DFT results

Calculations on GeAl2O4 in Fd-3m with DFT-PBEsol (remark: without LO-TO splitting) yield a maximum zone-center phonon frequency (no LO-TO splitting) of 705 cm-1. Calculations on Hf₃GeO₈ in P-43m, #215 (+1% biaxial strain parallel to (111)) with DFT-PBE yield a lattice constant a of 5.077 Å, a calculated density of 9.345 g/cm3, an average nearest-neighbor distance of 1.971 Å, a minimum first-shell coordination distance d_min of Hf of 2.083 Å, a first-shell Hf bond distance (max.) of 2.372 Å and an out-of-plane strain normal to (111) of -1.057 %.